rev-vdW-DF2 run on MoOBr2 adsorbed on Si-terminated hexagonal MoSi2(10-11) finished: shortest Mo–Si bond length between adsorbate and surface = 2.40 Å, shortest Mo_ads–Mo_surf distance = 2.56 Å, shortest Br–Si bond length between adsorbate and surface = 2.49 Å, shortest O–Si bond length between adsorbate and surface = 1.72 Å, shortest O–Mo bond length between adsorbate and surface = 2.15 Å, maximum Mo–Br bond distance in the adsorbate = 2.71 Å
rev-vdW-DF2 run on MoI* on Si-terminated Mo5Si3(110) finished: shortest Mo–Si bond length between adsorbate and surface = 2.37 Å, shortest Mo_ads–Mo_surf distance = 2.83 Å, shortest I–Mo bond length between adsorbate and surface = 2.82 Å, d_Mo–I of the adsorbed species = 2.83 Å